Simulation summary

[r2SCAN+rVV10//rev-vdW-DF2] reaction Co(iPr-amd)2* → Co(CH3CH(CH2)NC(CH3)NCH(CH3)CH3)(iPr-amd)* + H* on Co/Si-terminated CoSi(100) precovered with 0.6 iPr-amd per nm², 1.56 nm² cell, iPr-amd: N,N'-diisopropylacetamidinate (remark: the same calculation in rev-vdW-DF2 missed its lab check on clean surfaces' barriers; the energy of spin polarization is rev-vdW-DF2's; an adsorbed state may be short-lived; the barrier may be far too high, as the path may not begin at the reactant's lowest pose; the slab's lower magnetic state isn't used; may be off by tenths of an eV, from the treatment of spin; may be bound too weakly, as this method favours another spin): E_TS − E_IS, with the adsorbed reactant as initial state = 1.33 eV
[PBEsol ΔSCF on r2SCAN+rVV10 geometries] p(2×2)-O/Pt(111) (0.25 ML, fcc hollow), C atom (in C5H4N; bonded to H and 2 C; 3.7 Å above the adsorbate-free surface's top heavy atom) of reacted pyridine (split into C5H4N (on O and Pt) and H (on Pt)), adsorption density 0.94 nm⁻² (remark: its lab check passed, but had no case like this; other products may be lower): C 1s binding energy (referenced to the Fermi level, calibrated to one measured line) = 284.32 eV
[HSE06 on r2SCAN geometries] amorphous mixed oxide of indium, gallium and zinc in the atomic proportions 1:3:2, Zn atom (bonded to 4 O; 3.99 Å from the defect) at an O vacancy with one H 2.6 Å away (charge -1; as H on metal; the missing O was bonded to 1 Ga and 3 Zn; the metals nearest to the vacant site are Ga at 1.5 Å, Zn at 1.7 Å, Zn at 1.8 Å, Zn at 3.0 Å and Ga at 3.3 Å) (remark: such values missed their lab check; a learned potential made the glass; metals trap two of the electrons, and in HSE06 such forms are almost never as stable as charge +1): ⁶⁷Zn quadrupolar coupling constant C_Q = 24.3 MHz
[HSE06 on r2SCAN geometries] amorphous ternary oxide containing indium and zinc in a mole ratio of 5 to 1, O atom (bonded to 3 In and 1 Zn at 1.99 to 2.23 Å), quenched structure 3, no defects (remark: such values missed their lab check; a learned potential made the glass): oxygen-17 quadrupolar coupling C_Q = 1.89 MHz
[rev-vdW-DF2] NiCp(NO) adsorbed on Al-terminated NiAl(100) (remark: an adsorbate's ring lies on the surface, and has nearly left its metal): d_Ni–N of the adsorbed species = 1.83 Å, d_Ni–O of the adsorbed species = 2.13 Å, d_N–O of the adsorbed species = 1.48 Å
[r2SCAN molecular dynamics] initially bare TiN(100), after 2.8 exchanges per nm² of N for 3 Cl, one impact of a neutral 25 eV Ar atom, incident along the normal, aimed at a point 0.1 Å from the highest Ti atom, on a line that passes 0.10 Å from Ti at the top and 0.09 Å from N 1.9 Å below the top, slab at 0 K (remark: one trajectory, not a mean): Ar projectile depth at deepest penetration (from the topmost host atom, positive downward) = -1.32 Å, distance of closest approach between the projectile and any Cl atom = 2.43 Å, distance of closest approach between the projectile and any Ti atom = 1.52 Å, energy of the most energetic Ti recoil in the target = 13.36 eV, energy of the most energetic N recoil in the target = 3.05 eV, energy of the most energetic Cl recoil in the target = 1.62 eV
[r2SCAN on HSE06 geometries] beta-silicon nitride, Ir interstitial, charge +1, spin 1, about S6 symmetry, nucleus: Si with 4 N at 1.71 to 1.76 Å, 2.81 Å from the atom with the most spin, mean of 6 alike (remark: the isotropic part lacks core polarization): ²⁹Si isotropic hf coupling (A_xx + A_yy + A_zz)/3 = 0.74 MHz, axial component b of the ²⁹Si hyperfine tensor (A∥ = a + 2b) = -0.52 MHz
[r2SCAN+rVV10] single aluminum adatom on aluminum (111) with copper on a quarter of the top-layer lattice sites (remark: the added element's arrangement is assumed): distance to the closest Al atom at the transition state for the easiest surface hop = 2.57 Å, perpendicular height at the transition state for the most favourable hop, referenced to the clean surface's highest atom = 1.99 Å, abs(m_s) of the adatom from Hirshfeld partitioning, saddle point of the lowest-barrier hop = 0.00 Bohr magnetons
[HSE06 on r2SCAN geometries] amorphous ternary oxide containing gallium and zinc in a mole ratio of 1 to 2, Zn atom (bonded to 4 O at 1.86 to 2.30 Å), quenched structure 6, no defects (remark: such values missed their lab check; a learned potential made the glass; the sign means little, as η is near 1): ⁶⁷Zn quadrupolar coupling constant C_Q = 42.4 MHz
[binary-encounter-Bethe (BEB) theory on G0W0 levels//ωB97X-D3(BJ)] gaseous GaMeCl2, name: dichloro(methyl)gallium (remark: not checked against measurements): k_ion (Maxwellian electrons, k_BT = 2 eV) = 2.2e-16 m³/s, k_ion (Maxwellian electrons, k_BT = 3 eV) = 2.2e-15 m³/s, k_ion (Maxwellian electrons, k_BT = 5 eV) = 1.6e-14 m³/s, k_ion (Maxwellian electrons, k_BT = 10 eV) = 8.7e-14 m³/s
[LDA] Mn substituting for Ti at the (131) twin boundary in C54 TiSi2, 1.37 solute atoms per nm², with a the shortest axis and c the longest (remark: the functionals differ on the solute's moment): m_Mn, magnetic moment of the Mn solute = 0.00 Bohr magnetons
[harmonic transition-state theory on RPBE//rev-vdW-DF2] reaction Ir(EtCp)(chd)* → Ir(cyclo[CH2CHCHCHCHCH])(EtCp)* + H* on Ir(211) precovered with 7.7 NH per nm², 1.82 nm² cell, chd: 1,3-cyclohexadiene (remark: an adsorbate's ring lies on the surface, and has nearly left its metal; may be too fast, as any rise to the separated fragments isn't counted; the reactant is unbound in this method, so this means little): log10 of the rate constant of the forward reaction in s⁻¹ at 200 °C = 4.7, log10 of the rate constant of the forward reaction in s⁻¹ at 300 °C = 6.0, log10 of the rate constant of the forward reaction in s⁻¹ at 400 °C = 7.0